DFT results

formula; symmetry; system; functional; γ_surf [J/m²]
ordered AlP0.2As0.2Sb0.6; #44; (0 1 0) face, t_film = 6.3 Å; PET-OMAD-S (machine-learned potential); 0.70
CoTa5; #65; (0 1 0) face, t_film = 6.6 Å; DFT-PBEsol; 2.79